Computed values

Crystal, Symmetry, System, Theory, Remark, Result
Ta, "Im-3m, no. 229", "N occupying an interstitial site at a ⟨100⟩ dislocation of edge character, b = ⟨100⟩, line direction ⟨011⟩, slip plane (011), defect spacing of 9.3 Å along the line", RPBE on PBEsol geometries, the same calculation in r2SCAN missed its lab check, binding energy to the dislocation (positive = attractive) 0.53 eV
SiC, "F-43m, no. 216", "oxygen interstitial at the Si-core 90-degree Shockley partial, Burgers vector 1/6⟨112⟩, line along ⟨110⟩, glide plane (111), core structure: glide set, with the double-period reconstruction, one defect per 12.3 Å of line", r2SCAN, this method missed its lab check in Si, binding energy to the dislocation in charge state 0 (positive = attractive) 3.60 eV
GaAs, "F-43m, no. 216", "phosphorus on the arsenic sublattice at the As-core 30° Shockley partial dislocation, Burgers vector 1/6⟨112⟩, line along ⟨110⟩, glide plane (111), core structure: glide set, with its core atoms paired along the line, one defect per 16.0 Å of line", HSE06 on r²SCAN geometries, the same calculation in r2SCAN missed its lab check in Si, "dislocation binding energy for a Fermi level 0.12 eV above the valence band maximum, positive if attractive 0.11 eV; dislocation binding energy for a Fermi level 0.93 eV above the valence band maximum, positive if attractive 0.11 eV"
W, "Im-3m, no. 229", "Bi substituting for W at a ⟨100⟩ edge dislocation, b = ⟨100⟩, line direction ⟨011⟩, slip plane (011), defect spacing of 8.9 Å along the line", r²SCAN on PBEsol geometries, this method missed its lab check, binding energy to the dislocation (positive = attractive) 3.30 eV
Si, "Fd-3m, no. 227", "substitutional Nb on the Si site at the 90° Shockley partial dislocation, Burgers vector 1/6⟨112⟩, line along ⟨110⟩, glide plane (111), core structure: glide set, with the single-period reconstruction, one defect per 15.4 Å of line", dielectric-dependent r²SCAN hybrid on r²SCAN geometries, the same calculation in r2SCAN missed its lab check, binding energy to the dislocation in charge state 0 (positive = attractive) 1.88 eV
Ge, "Fd-3m, no. 227", "interstitial oxygen atom at a pure-edge Lomer dislocation, Burgers vector 1/2⟨110⟩, line along ⟨110⟩, glide plane (001), core structure: 5/7 ring, one defect per 16.1 Å of line", r2SCAN, this method missed its lab check in Si; the clean dislocation would itself be charged; the crystal between the cell's cores is strongly sheared, binding energy to the dislocation in charge state 0 (positive = attractive) 1.25 eV
GaSb, "F-43m, no. 216", "zinc on the gallium sublattice at the Ga-core 30° Shockley partial dislocation, Burgers vector 1/6⟨112⟩, line along ⟨110⟩, glide plane (111), core structure: glide set, with its core atoms paired along the line, one defect per 17.3 Å of line", r2SCAN, "this method missed its lab check in Si; only the best place tried, as it's hardly bound or is repelled; includes the potential of a charged line, which depends on the cell", binding energy to the dislocation in charge state -1 (positive = attractive) 0.00 eV
ZnSe, F-43m, "Cu on Zn's site at the Se core of the 30° Shockley partial, Burgers vector 1/6⟨112⟩, line along ⟨110⟩, glide plane (111), lowest core structure found, one defect per 16.0 Å of line", r2SCAN, "this method missed its lab check in Si; the core shifts or is rebuilt, so it depends on the defects' spacing; includes the potential of a charged line, which depends on the cell", "dislocation binding energy for a Fermi level 0.59 eV above the valence band maximum, positive if attractive 0.56 eV; dislocation binding energy for a Fermi level 1.77 eV above the valence band maximum, positive if attractive -0.22 eV"
CdTe, "F-43m, no. 216", "indium on the cadmium sublattice at the Te-core 30° Shockley partial dislocation, b = 1/6⟨112⟩, ξ ∥ ⟨110⟩, slip plane (111), lowest-energy core configuration found, one defect every 18.5 Å along the line", dielectric-dependent r²SCAN hybrid on r²SCAN geometries, "the same calculation in r2SCAN missed its lab check in Si; includes the potential of a charged line, which depends on the cell", binding energy to the dislocation in charge state +1 (positive = attractive) 0.52 eV
InP, "F-43m, no. 216", "tin on the indium sublattice at the In-core 30° Shockley partial dislocation, Burgers vector 1/6⟨112⟩, line along ⟨110⟩, glide plane (111), core structure: glide set, with its core atoms paired along the line, one defect per 16.7 Å of line", HSE06 on r²SCAN geometries, "the same calculation in r2SCAN missed its lab check in Si; includes the potential of a charged line, which depends on the cell", "dislocation binding energy for a Fermi level 0.83 eV above the valence band maximum, positive if attractive 0.75 eV; dislocation binding energy for a Fermi level 1.33 eV above the valence band maximum, positive if attractive 0.75 eV"
GaP, F-43m, "As on Ga's site at the P core of the perfect 60° dislocation, Burgers vector 1/2⟨110⟩, line along ⟨110⟩, glide plane (111), core structure: glide set, with a 5/7 ring and a single period, one defect per 15.4 Å of line", dielectric-dependent r²SCAN hybrid on r²SCAN geometries, the same calculation in r2SCAN missed its lab check in Si, "segregation energy from the bulk (charge state +1) to the dislocation core (charge state 0), Fermi level at mid-gap, sign chosen so that positive means attraction 1.21 eV"
AlN, "P6₃mc, no. 186", "N vacancy at the perfect screw dislocation in the basal plane, Burgers vector 1/3⟨11-20⟩, line along ⟨11-20⟩, core structure: shuffle set, in the middle of a six-membered ring, one defect per 12.4 Å of line", r2SCAN, this method missed its lab check in Si, "dislocation binding energy for a Fermi level 0.28 eV above the valence band maximum, positive if attractive 2.72 eV; dislocation binding energy for a Fermi level 4.6 eV above the valence band maximum, positive if attractive 3.21 eV"